Simulation summary

HSE06 (partly with r2SCAN force constants) + T-matrix gives the point defect Zn_i in 4H-CSi (4H polytype, charge state +2) (remark: not checked against measurements; the defect's scattering is probably a little low; a charged defect's resonance can depend on the cell's size) a lowest resonant phonon-scattering frequency, sharp or broad, from the scattering phase shifts of 5.5 THz.